| formula | space group | case | method | computed bandgap energy [eV] |
|---|---|---|---|---|
| La2Ni2Ga | P4/mbm | (100) surface, 7.2 Å film | HSE06 | 0.00 |
| MnRhTe(110) surface | F4̄3m | film thickness 6.4 Å | PBEsol | 0.00 |